DFT results

formula	symmetry	case	method	remark	result
TaW2MoN4(11-20)	P-6m2, hexagonal	5.7 Å slab	DFT-r2SCAN	-	work function φ 4.0 eV
La6Ge3I5	P-1, triclinic	-	mBEEF	-	electronic density of states near the Fermi level (within about 0.4 eV) 0.264 states/eV per atom
Bi2Te2S	P-1, triclinic	neutral Te-on-Bi antisite defect (6-fold site), 30-atom cell, chemical potentials of the pure elements	WC	doubtful: it includes the strain energy of another functional's geometry	formation energy 0.6 eV
Sc2ZrNiCu2Al3	Amm2, orthorhombic	-	DFT-PBEsol	-	atomic volume 16 Å^3/atom